{"compound": "ordered K₂S₀.₅Se₀.₅", "space_group": "P4/mmm", "method": "PBEsol", "remark": "without LO-TO splitting", "top optical phonon [cm⁻¹]": 167}